DFT results

- SmScO3 (Pnma): r2SCAN+rVV10 with PBEsol's Born charges and ε∞ static relative permittivity (at 0 K) 24.0
- Mn diffusion along the coincidence interface of Cu(111) with Si-terminated 3C-SiC(111), matched at 13:9 surface cells, rotated by 13.9°, SiC strained by -1.4% and -1.4%: r2SCAN (remark: this method missed its lab check; an idealized interface) total activation energy for diffusion along [-101] 1.86 eV, total activation energy for diffusion along [1-21] 1.86 eV, change in diffusion activation energy from bulk to boundary (direction of lowest activation energy) -0.03 eV, activation energy in the easiest direction minus the bulk value, plus the segregation energy -0.33 eV
- a-TiO2 with a surface OH coverage of 4.1 per nm², reaction O-H* + Ru(tmm)(CO)3 → O-Ru(CO)3(tmm·H)* (Ru(tmm)(CO)3 = tricarbonyl(trimethylenemethane)ruthenium) at a full inhibitor layer of bis(dimethylamino)dimethylsilane (bound by SiMe2(NMe2)2 + H* → SiC4H12N* + C2H7N; 2.0 per nm²), 1.46 nm² of surface per supercell: r2SCAN+rVV10 (remark: not checked against measurements; an unconfirmed saddle; one patch of a glass that a learned potential made) TS energy relative to separated reactants 0.91 eV, activation energy Ea referenced to the adsorbed state 1.53 eV, ΔETS, inhibited minus uninhibited surface, each at its best site 0.62 eV
- thermal ALD of Ru on Ru(0001) from (1-isopropyl-4-methylbenzene)(cyclohexa-1,3-diene)ruthenium and O2, doses: 10 Pa for 2 s then 100 Pa for 10 s, with 5 s purges, chd: 1,3-cyclohexadiene, cymene: p-cymene: a mean-field microkinetic model on RPBE//rev-vdW-DF2 (worse than guessing on published processes) (remark: this model missed its lab check; the model has no sink for the precursor's carbon, so any that stays limits growth; etching; that may be false, as this functional puts deposition too far uphill; etching may be this functional's error) net growth per cycle (GPC) of Ru at 400 °C -1.2 atoms/nm²
- gas-phase reaction ZrCp(NMe2)3 + H2O → ZrCp(NMe2)2(OH) + HNMe2: ωB97M(2)//PBE0-D3(BJ) (remark: not checked against measurements; the reactants first form a complex; the barrier from the reactants' complex may be much higher) enthalpy of activation at 298 K (one step, relative to separated reactants) -9.2 kJ mol⁻¹
- Hf0.5Zr0.5O2 (polar orthorhombic Pca2₁) doped with Sc on 6.25% of the cation sublattice and charge-balanced by vacancies on 1.56% of O sites, εxx = εyy = +3% referred to the polar phase's (111) plane, this phase's own lowest-energy orientation, one SQS realization, Hf15Zr15Sc2O63: PBEsol (remark: not checked against measurements) energy relative to the polar orthorhombic Pca2_1 film 0.0 meV per formula unit
- monoclinic IGZO (InGaZnO4) (P2/m), pair made of a silicon-on-gallium substitution and a missing oxygen atom (Si_Ga–v_O), cations ordered, O site, first shell of 2 Ga + 2 Zn with mean distance 1.99 Å, m_tot = 1 μB at q = +2 and 0 μB at q = +1, metastable (not lowest-energy) state at q = +2: r2SCAN (remark: one charge is never the lowest (negative U); the pair isn't bound at some charges; such values missed their lab check) relaxation energy in charge state +2, from the equilibrium geometry of charge state +1 1.11 eV, Huang–Rhys factor in charge state +2, starting from the geometry of charge state +1 56, 1D effective phonon energy ħΩ, charge +2, +2/+1 CCD 16 meV, relaxation energy in charge state +1, from the equilibrium geometry of charge state +2 1.06 eV, Huang–Rhys factor in charge state +1, starting from the geometry of charge state +2 44, 1D effective phonon energy ħΩ, charge +1, +2/+1 CCD 20 meV
- transition state of the gas-phase ligand exchange Ru(EtCp)(dmpd) + Al(CH3)3 → Ru(EtCp)(CH3) + Al(dmpd)(CH3)2, singlet path, step 1 of 2; dmpd: 2,4-dimethylpentadienyl: ωB97X-D3(BJ) d(Al–C) for the bond formed by the reaction 2.33 Å, Mayer bond order (MBO) of the Al–C bond created during the reaction 0.48
- elementary step CF3* + * → CF2* + F* on Rh(211): optB88-vdW//rev-vdW-DF2 (remark: not checked against measurements) reaction energy for separately adsorbed reactants and products -0.82 eV
- the sublimation 1/2 Ti2(C6H18N4Si)2(NMe2)4(s) → TiC10H30N6Si(g) (C6H18N4Si has SMILES CN(C)[Si]([N-2])(N(C)C)N(C)C), molecular crystal, space group P-1, 1 formula unit per primitive cell: r2SCAN-D4//rev-vdW-DF2 (remark: the same calculation in rev-vdW-DF2 missed its lab check on differences between like compounds) static-lattice sublimation energy 307.2 kJ mol⁻¹, enthalpy change on sublimation at 298 K 303.1 kJ mol⁻¹
- low quartz (silica), pair made of a magnesium-on-silicon substitution and a hydrogen interstitial (Mg_Si–H_i), total spin moment of 0 μB in the +1 charge state and 1 μB in the 0 charge state, with a metastable structure in the 0 charge state: DD-r2SCAN + one-dimensional multiphonon theory with HSE06 coupling (remark: it has rearranged away from the named sites; a lower electronic state was found; one vibration describes it poorly; from an extrapolated curve; other routes probably dominate; such values missed their lab check badly, and real capture can be far faster) direct nonradiative multiphonon electron capture cross section at T = 300 K, initial charge state +1 1.6e-16 cm²
- clean Cu2O(111), ordered monolayer of the phosphonic acid C12H11O3P (R-PO(OH)2 → RPO3H* + H*, R = biphenyl-4-yl, H* on a surface anion), packing density 3.23 molecules/nm², 1 per supercell: rev-vdW-DF2 (remark: not checked against measurements; a non-stoichiometric surface may be more stable; includes a rearrangement of the surface) grafting energy per molecule from the vapour onto the ungrafted surface (favourable when negative) -2.85 eV, energy change per unit area on reaction of the gas with the uncoated surface (negative if energy is released) -9.2 eV/nm²